Fe$_3$Co$_4$Zn [P4/mmm]; r²SCAN; net magnetic moment 1.8 μB per atom
Sc$_2$Ga$_5$AlO$_{12}$ [P2$_1$]; r²SCAN; net magnetic moment 0.0 μB per atom
Pb$_2$Hf$_3$O$_8$ [C2/m]; r²SCAN; net magnetic moment 0.0 μB per atom
Au$_4$HgSb$_{12}$ [Im$\bar{3}$]; r²SCAN; net magnetic moment 0.0 μB per atom
Zr2MoCN [No. 51]; r²SCAN; net magnetic moment 0.0 μB per atom
Ta2WAu [Fm-3m]; r²SCAN; net magnetic moment 0.0 μB per atom
Sm12ScPd11AgSn11 [Amm2]; r²SCAN (remark: 4f moments left out); net magnetic moment 0.0 μB per atom
Sc$_9$Mg$_3$B$_{12}$F$_2$ [P31m]; r²SCAN; net magnetic moment 0.0 μB per atom
ilmenite-type MgGeO$_3$; HSE; net magnetic moment 0.0 μB per atom
MoCrAl$_3$Si [P2/c]; r²SCAN; net magnetic moment 0.0 μB per atom
Ca4SnAs4 [P-421c]; r²SCAN; net magnetic moment 0.0 μB per atom
ReSi [P2$_1$3]; GGA-PBEsol; net magnetic moment 0.0 μB per atom
Ti2PbB [Cmcm]; r²SCAN; net magnetic moment 0.0 μB per atom
MgSe [P2/m]; r²SCAN+rVV10; net magnetic moment 0.0 μB per atom
CuGe$_2$N$_3$ [Cmc2$_1$]; r²SCAN; net magnetic moment 0.0 μB per atom
Lu2Zn6Th2O6S7 [Amm2]; r²SCAN; net magnetic moment 0.0 μB per atom
BaSr$_8$CaSi$_4$Se$_8$ [R$\bar{3}$m]; r²SCAN; net magnetic moment 0.0 μB per atom
Zr$_6$CuAu$_2$ [P$\bar{6}$2m]; r²SCAN; net magnetic moment 0.0 μB per atom
PaCoSi [Pnma]; r²SCAN; net magnetic moment 0.0 μB per atom
Mn$_{16}$CoNi$_3$Bi$_8$ [P422]; r²SCAN; net magnetic moment 2.3 μB per atom
ordered SrGa$_{0.5}$Al$_{0.5}$ [P6$_3$/mmc]; r²SCAN+rVV10; net magnetic moment 0.0 μB per atom
PbCd$_9$Be$_{10}$Te$_{20}$ [I$\bar{4}$]; r²SCAN+rVV10; net magnetic moment 0.0 μB per atom
RaSi [P2$_1$2$_1$2$_1$]; r²SCAN; net magnetic moment 0.0 μB per atom
NaSbO2(OH)2 [P21/c]; r²SCAN+rVV10; net magnetic moment 0.0 μB per atom